| compound | symmetry | case | functional | remark | result |
|---|---|---|---|---|---|
| AuAl7 | Fm-3m | Zn substituting for Al (next to 12 Al), 1 in 56 | HSE12s+SOC | doubtful | density of states within about 0.4 eV of the Fermi energy 0.318 states/eV per atom |
| trigonal BaSi2 | P-3m1 | Ca substituting for Ba, 11.1% Ca | GGA-PBEsol | - | density of states within about 0.4 eV of the Fermi energy 0.356 states/eV per atom |
| Pt2Sn5 | R-3m | (10-11) facet, 11.7 Å thick film | OFR2 | - | WF 4.2 eV |
| MgCoF5 | C2/c | - | r2SCAN0 | not the ground state | calculated maximum gap around the Fermi energy 5.280 eV; calculated E_LUMO − E_HOMO 5.280 eV; maximum site-projected spin moment 3.402 μ_B |
| Mg3IrZn8 | Cm | neutral Mg vacancy (next to 1 Ir, 3 Mg and 12 Zn), 36-atom cell, μ_i = μ_i(pure element) | BLYP | doubtful: it includes the strain energy of another functional's geometry | E_f 1.1 eV |
| Ca3SiO5 | P63mc | substitutional Ge impurity at the Si site, substituted fraction x = 1/4 | r²SCAN | - | lattice parameter along the a axis 7.229 Å; c lattice constant 5.482 Å; ⟨d_NN⟩ (dopant site, 4-fold coordination) 1.751 Å; ΔV_atom/V_atom 1.312 % |
| TiCu2 | P6/mmm | - | GGA-PBEsol | without LO-TO splitting | ω_max(Γ) 249 cm^-1 |
| CaVCrB6 | Imm2 | - | r²SCAN | - | volume 9 Å3/atom |
| RhPt3 | P4/mmm | substitutional Pd impurity at the Pt site (site 1 of 2), +2.4% (001) epitaxial strain, dopant fraction 1/24 | rev-vdW-DF2 | doubtful: it includes the strain energy of another functional's geometry | substitution energy 0.1 eV |
| La2Au3GaAl4 | P-4m2 | neutral Al vacancy (site 3 of 3), 30-atom cell, μ_i = μ_i(pure element) | r²SCAN | doubtful | E_f 1.7 eV |
| SrRh2SiGe | P4/nmm | (110) surface, 8.5 Å film | optB86b-vdW | doubtful: it includes the strain energy of another functional's geometry | surface energy γ 1.3 J m-2 |
| Sn4Ge11Si | P3m1 | neutral Ge vacancy (site 6 of 11), 48-atom cell, from the pure elements | HSE06 | doubtful: it includes the strain energy of another functional's geometry | E_f 3.0 eV |
| ordered CaNi2P0.5As1.5 | C222 | - | r2SCAN+SOC | - | density of states within about 0.4 eV of the Fermi energy 0.563 states/eV per atom |
| ordered CuInTe0.75Se0.25S | P1 | - | LDA | doubtful: it includes the strain energy of another functional's geometry | mixing enthalpy with respect to P1 CuInSeS and P1 CuInTeS 4.362 meV atom⁻¹ |
| ordered InTe0.5Se0.5 | P63mc | freestanding sheet, 2 layers thick | LDA | - | hole conductivity effective mass (directional harmonic mean) 2.028 m_0 |
| sudovikovite (PtSe2) | - | neutral N interstitial defect, 27-atom supercell, Se-rich conditions | vdW-DF-C09 | doubtful: it includes the strain energy of another functional's geometry | E_f 2.7 eV |
| Sr4Cu3Ga | Pmm2 | substitutional Sn impurity at the Cu site (site 2 of 3), substituted fraction x = 1/12 | HSE06 | doubtful: it includes the strain energy of another functional's geometry | substitution energy -1.4 eV |
| HfTi6Sn4 | R-3m | (10-11) facet, 9.5 Å thick film | HSE06 | - | WF 3.8 eV |
| La2Rh4CuSn3 | P-4m2 | neutral Rh vacancy (site 1 of 3), 30-atom cell | GGA-PBEsol | - | density of states within about 0.4 eV of the Fermi energy 0.630 states/eV per atom |
| MnHfSb2 | P-3m1 | (10-10) facet, 3.4 Å thick film | GGA-PBEsol | - | ⟨d_NN⟩ 2.710 Å; extent of the slab's atomic coordinates along the surface normal 2.176 Å; shortest interatomic distance 2.663 Å |
| B2 YRh | Pm-3m | - | GGA-PBEsol | - | B_0 122 GPa |
| Heusler TiPd2In | - | (110) facet, 11.2 Å thick film | r2SCAN+rVV10+SOC | - | WF 4.4 eV |
| Ni5Sn | R32 | neutral Ni vacancy (next to 9 Ni and 3 Sn), 24-atom supercell | HSE12 | doubtful: the cells may be in different spin or electronic states, so their differences needn't come from the stated change | density of states within about 0.4 eV of the Fermi energy 0.232 states/eV per atom; electron spin polarization in an energy window around E_F -16.38 %; net spin magnetic moment per cell 15.38 μ_B; maximum site-projected spin moment 0.975 μ_B |
| BeCdSnPbAs4 | C2 | - | PBEsol0 | - | calculated band gap 0.8 eV |